Yb<sub>2</sub>PdPt<sub>5</sub> in I4/mmm by OFR2 -> N(E) within ~0.4 eV of E<sub>F</sub> 0.786 states/eV per atom, E<sub>mix</sub> (ref. YbPt<sub>3</sub> and YbPd<sub>3</sub>, both Pm-3m) -4.647 meV per atom
Ta2PdS6 in C2/m, W substituting for Ta, 1 in 6 by HSE06+D3(BJ) -> N(E) within ~0.4 eV of E<sub>F</sub> 0.114 states/eV per atom
TaWSe<sub>2</sub>Te<sub>2</sub> in P3m1 by r2SCAN+rVV10 -> N(E) within ~0.4 eV of E<sub>F</sub> 0.391 states/eV per atom
ZrReSe4 in C2/m by hybrid DFT (HSE06) -> N(E) within ~0.4 eV of E<sub>F</sub> 0.319 states/eV per atom
Hf<sub>2</sub>Mn<sub>3</sub>Ga in R-3m, scandium-on-hafnium substitution, substituted fraction x = 1/8 by HSE12s -> N(E) within ~0.4 eV of E<sub>F</sub> 0.515 states/eV per atom
VCo2B4 in Immm by DFT (r2SCAN) -> N(E) within ~0.4 eV of E<sub>F</sub> 0.345 states/eV per atom
Zr<sub>2</sub>TaGe<sub>2</sub> in P4/mbm by MS0 -> N(E) within ~0.4 eV of E<sub>F</sub> 0.468 states/eV per atom
Au<sub>3</sub>Sn<sub>2</sub>Sb<sub>2</sub> in C2/m, palladium-on-gold substitution (7-fold site), substituted fraction x = 1/12 by DFT (r2SCAN) -> N(E) within ~0.4 eV of E<sub>F</sub> 0.406 states/eV per atom
CuGePSe in R3m, As substituting for Se, 1 in 13 by DFT-PBEsol -> N(E) within ~0.4 eV of E<sub>F</sub> 0.227 states/eV per atom
LaAg<sub>2</sub>AlIn in P4/mmm by revTPSS -> N(E) within ~0.4 eV of E<sub>F</sub> 0.638 states/eV per atom
RuFeIr<sub>4</sub> in Pmmm, neutral vacancy on the iridium sublattice (next to 1 Fe, 7 Ir and 4 Ru), 36 atoms per supercell by HSE03 -> N(E) within ~0.4 eV of E<sub>F</sub> 0.761 states/eV per atom, electron spin polarization in an energy window around E<sub>F</sub> -4.32 %, max. atomic spin moment m<sub>s</sub> 3.516 Bohr magnetons
Mo3Ir2Cu3 in R32 by hybrid DFT (HSE06) -> N(E) within ~0.4 eV of E<sub>F</sub> 0.508 states/eV per atom
NiAg2Cu4 in I4mm, neutral Cu-on-Ni antisite, 35-atom cell by HISS -> N(E) within ~0.4 eV of E<sub>F</sub> 0.223 states/eV per atom
Ca<sub>2</sub>LaRh in Cmcm, ruthenium-on-rhodium substitution, substituted fraction x = 1/6 by OFR2 -> N(E) within ~0.4 eV of E<sub>F</sub> 0.745 states/eV per atom
Ag<sub>8</sub>Al<sub>3</sub> in C2/m, neutral aluminum on the silver site (site 3 of 4), 33 atoms per supercell by r2SCAN+SOC -> N(E) within ~0.4 eV of E<sub>F</sub> 0.251 states/eV per atom
LaZn<sub>2</sub>In in Pmma by BLYP -> N(E) within ~0.4 eV of E<sub>F</sub> 0.514 states/eV per atom